1. SrCa3O4 (Pm-3m): SevenNet-l3i5 (machine-learned potential) enthalpy of formation -2.86 eV atom⁻¹